## (110) face of bare molybdenum, ordered monolayer of the thiol C6H5F9S (R-SH → RS* + ½ H2, R = 1H,1H,2H,2H-perfluorohexyl), 3.58 molecules/nm², 1 per cell
optB88-vdW on rev-vdW-DF2 geometries results
remark: not checked against measurements; noisy by about 0.05 eV
work function of the uncoated surface: 4.85 eV